compound & symmetry & system & theory & remark & lattice thermal conductivity at 200 K [W/(m K)] & lattice thermal conductivity at 400 K [W/(m K)] & lattice thermal conductivity at 600 K [W/(m K)] \\
\hline
C & Fd-3m & As on C's site, charge +1, no free-carrier scattering, 1e20 defects/cm³ & PBEsol (partly with r2SCAN force constants) + T-matrix and Boltzmann transport & the same calculation in r2SCAN missed its lab check on dopants that give free carriers; from a small supercell, whose images affect the defect strongly & 935 & 523 & 447 \\
wurtzite BeO & P6₃mc & Zn_Be center, direction-averaged, q = -2, n_def = 1e20 cm⁻³, carrier-phonon scattering not included & r2SCAN + T-matrix and Boltzmann transport & this method missed its lab check on dopants that give free carriers; the defect's scattering is probably a little low & 133 & 91.1 & 71.2 \\
zinc-blende InAs & F-43m & interstitial Si, charge +2, no free-carrier scattering, 1e20 defects/cm³ & r2SCAN + T-matrix and Boltzmann transport & this method missed its lab check on dopants that give free carriers; the defect's scattering is probably a little low; the host's gap nearly or wholly closes in this functional & 22.5 & 11.8 & 7.80 \\
wurtzite AlN & P6₃mc & Re_Al center, defect charge q = 0, n_def = 1 × 10^20 cm^-3, orientation-averaged & PBEsol (partly with r2SCAN force constants) + T-matrix and Boltzmann transport & the same calculation in r2SCAN missed its lab check & 113 & 76.4 & 58.0 \\
B4 ZnO & - & As_Zn center, direction-averaged, q = +3, n_def = 1e20 cm⁻³, carrier-phonon scattering not included & HSE06 (partly with r2SCAN force constants) + T-matrix and Boltzmann transport & the same calculation in r2SCAN missed its lab check on dopants that give free carriers; the defect's scattering is probably a little low & 40.1 & 21.3 & 14.7 \\
rutile GeO₂ & P4₂/mnm & Sn_Ge center, defect charge q = 0, n_def = 1 × 10^20 cm^-3, orientation-averaged & r2SCAN + T-matrix and Boltzmann transport & this method missed its lab check & 76.1 & 33.3 & 21.4 \\
MgO & Fm3̄m & H_O center, [defect] = 1×10²⁰ cm⁻³, q = +1, ignoring scattering from mobile carriers & r2SCAN + T-matrix and Boltzmann transport & this method missed its lab check on dopants that give free carriers; the defect's scattering is probably a little low & 76.4 & 35.7 & 22.7 \\
zinc-blende GaAs & - & Moᵢ center, neutral, defect concentration 1 × 10²⁰ cm⁻³ & PBEsol (partly with r2SCAN force constants) + T-matrix and Boltzmann transport & the same calculation in r2SCAN missed its lab check; from a small supercell, whose images affect the defect strongly; the force constants are rough & 24.9 & 14.4 & 10.2 \\
c-BN & - & Hᵢ center, [defect] = 1×10²⁰ cm⁻³, q = +1, ignoring scattering from mobile carriers & r2SCAN + T-matrix and Boltzmann transport & this method missed its lab check on dopants that give free carriers; the defect's scattering is probably a little low; rough, as an atom is too loosely held to be harmonic & 781 & 374 & 299 \\
4H-SiC & P6₃mc & Ir_C center, 4H phase, carbon k position, q = +1, 1×10²⁶ defects/m³, orientation-averaged, no scattering by free electrons or holes & r2SCAN + T-matrix and Boltzmann transport & this method missed its lab check on dopants that give free carriers; the defect's scattering is probably a little low & 171 & 111 & 83.0 \\
diamond-cubic Ge & Fd3̄m & Niᵢ center, neutral, defect concentration 1 × 10²⁰ cm⁻³ & r2SCAN + T-matrix and Boltzmann transport & this method missed its lab check; rough, as an atom is too loosely held to be harmonic & 59.9 & 31.9 & 21.9 \\
α-Al₂O₃ & R3̄c & F_O center, direction-averaged, q = +1, n_def = 1e20 cm⁻³, carrier-phonon scattering not included & r2SCAN + T-matrix and Boltzmann transport & this method missed its lab check on dopants that give free carriers; the defect's scattering is probably a little low & 68.9 & 25.7 & 16.5 \\
zinc-blende GeSi & F4̄3m & Oᵢ center, ordered model, charge q = 0, n_def = 1×10²⁰ cm⁻³ & HSE06 (partly with r2SCAN force constants) + T-matrix and Boltzmann transport & the same calculation in r2SCAN missed its lab check; from a small supercell, whose images affect the defect strongly; the real, disordered material conducts heat much less well; rough, as an atom is too loosely held to be harmonic & 92.7 & 53.5 & 39.4 \\
wurtzite GaN & P63mc & interstitial O, neutral, 1e20 defects/cm³, averaged over directions & PBEsol (partly with r2SCAN force constants) + T-matrix and Boltzmann transport & the same calculation in r2SCAN missed its lab check; rough, as an atom is too loosely held to be harmonic & 125 & 76.7 & 56.6 \\
cubic BAs & F-43m & interstitial Na, charge +1, no free-carrier scattering, 1e20 defects/cm³ & PBEsol (partly with r2SCAN force constants) + T-matrix and Boltzmann transport & the same calculation in r2SCAN missed its lab check on dopants that give free carriers & 248 & 138 & 106 \\
beta-Si₃N₄ & - & Er_Si center, direction-averaged, q = -1, n_def = 1e20 cm⁻³, carrier-phonon scattering not included & PBEsol (partly with r2SCAN force constants) + T-matrix and Boltzmann transport & the same calculation in r2SCAN missed its lab check on dopants that give free carriers; the defect's scattering is probably a little low; this method makes the pure crystal's conductivity far too high & 48.9 & 36.4 & 28.9 \\